PBE+U run on orthorhombic strontium samarium cobalt oxide SrSmCoO4 (Cmcm) finished: E_f = -2.72 eV per atom